Simulation summary

amorphous InGaZnO4 of low density (4.75 g/cm³), O atom (bonded to 1 In, 1 Ga and 1 Zn; 3.54 Å from the defect) at interstitial H (charge -1; as H on metal; nearest metals Ga at 1.6 Å, Zn at 2.1 Å, Ga at 3.2 Å, Zn at 3.4 Å and In at 3.7 Å) / DFT-r2SCAN (remark: not checked against measurements; a learned potential made the glass; usually not the lowest form at this charge; without the cell's charged background, about 0.2 eV higher per unit of positive charge; with the core hole its sign may differ) / initial-state contribution to the O 1s binding energy shift from the average over O atoms in the defect-free film: -0.19 eV / initial-state O 1s core-level binding energy shift relative to the same atom in the defect-free structure: -0.03 eV